First-principles data

Calculations on NaGdTiO₄ in Ama2 with r2SCAN+U yield a ΔHf of -3.1 eV atom⁻¹. Calculations on ThUTe₂ in P4/mmm with GGA-PBE yield a ΔHf of -0.7 eV atom⁻¹. With r²SCAN, we obtain for GdRu₆As₄ in P6̄m2 a ΔHf of -0.5 eV atom⁻¹. Calculations on Ce2(CN2)N2 in P-3m1 with r2SCAN+rVV10 yield a ΔHf of -1.3 eV atom⁻¹. With r2SCAN+rVV10, we obtain for Sr₂TlN in P6₃/mmc a ΔHf of -0.6 eV atom⁻¹. Calculations on HfOS in P4/nmm with r²SCAN yield a ΔHf of -2.8 eV atom⁻¹. Calculations on K₂Ca₂Fe₄O₉ in P4/mmm with r²SCAN yield a ΔHf of -2.0 eV atom⁻¹. With r²SCAN, we obtain for Al₂Cr₂S₅ in P3̄m1 a ΔHf of -1.1 eV atom⁻¹.